Q: What does r2SCAN+rVV10 give for a single CO molecule on freestanding graphene with a pore formed by removing one six-carbon ring and substituting O for the 6 edge atoms (remark: r2SCAN+rVV10 missed its lab check on the few such cases measured)?
A: The permeation transition-state energy relative to the gas phase is 0.017 eV, the E(physisorbed system) − E(clean surface) − E(free adsorbate) is -0.146 eV and the through-plane migration barrier (physisorbed state → TS) is 0.163 eV.

Task: estimate the rev-vdW-DF2 on r2SCAN+rVV10 geometries result for one He atom on free-standing monolayer 1H-MoS2 with two S vacancies, one in each face and as close as they can be (remark: r2SCAN+rVV10 missed its lab check on the few such cases measured; bonds of the sheet break open; partly strain, at r2SCAN+rVV10's lattice constant).
Answer: permeation transition-state energy relative to the gas phase 3.98 eV and through-plane migration barrier (physisorbed state → TS) 4.01 eV

Q: What does rev-vdW-DF2 on r2SCAN+rVV10 geometries give for a single CH4 molecule on a free-standing h-BN monolayer with a pore formed by removing one six-membered ring and passivating each of the 6 edge atoms with one H (remark: r2SCAN+rVV10 missed its lab check on the few such cases measured; partly strain, at r2SCAN+rVV10's lattice constant)?
A: The permeation transition-state energy relative to the gas phase is 1.86 eV and the barrier to pass through the sheet from its deepest physisorption well is 1.98 eV.

Task: estimate the rev-vdW-DF2 on r2SCAN+rVV10 geometries result for one Ne atom on free-standing monolayer h-BN with a ten-atom hole (two fused rings) whose 8 rim atoms each carry one H (the relaxed defect's two sides differ, and one is called the upper) (remark: r2SCAN+rVV10 missed its lab check on the few such cases measured; partly strain, at r2SCAN+rVV10's lattice constant).
Answer: permeation transition-state energy relative to the gas phase 0.047 eV and barrier to pass through the sheet from its physisorption well on the upper side 0.087 eV

Q: What does rev-vdW-DF2 on r2SCAN+rVV10 geometries give for He/graphene (single atom, free-standing sheet, C₆-ring vacancy with its 6 edge atoms replaced by O) (remark: r2SCAN+rVV10 missed its lab check on the few such cases measured; partly strain, at r2SCAN+rVV10's lattice constant)?
A: The permeation transition-state energy relative to the gas phase is 0.008 eV and the through-plane migration barrier (physisorbed state → TS) is 0.034 eV.

Q: What does RPBE-D3(0) on r2SCAN+rVV10 geometries give for one N2 molecule on free-standing monolayer 1H-MoS2 with one Mo vacancy (remark: r2SCAN+rVV10 missed its lab check on the few such cases measured; one such state, which may not be the lowest)?
A: The energy relative to the free gas (chemisorbed) is 3.03 eV.